{"compound": "orthorhombic Al2GaB2As5", "space_group": "Imm2", "system": "under uniaxial strain of -3% in the [100] direction, other dimensions fixed", "method": "MACE-MPA-0+D3(BJ) (machine-learned potential)", "energy relative to the unstrained cell [meV/atom]": 7.510, "uniaxial stress, positive in tension [GPa]": -4.291}